Computed values

Formula & System & Functional & Lowest Wiberg bond order from Hf to the ligand's phosphoryl O & Highest Wiberg bond order from Hf to the ligand's phosphoryl O & Hf–OH Wiberg bond index & Minimum Hf–water Wiberg bond order & Largest Wiberg index between hafnium and any aqua ligand \\
\hline
[Hf(HPO4)(H2PO4)(OH)(H2O)3] in aqueous solution & pentagonal bipyramidal, singlet, ligand bound by 3 phosphoryl O, protonated at phosphoryl O ×3; ligand, in any protonation state: phosphate & ωB97M-V/SMD//B3LYP-D4 with no outer waters & 0.50 & 0.55 & 0.98 & 0.32 & 0.37 \\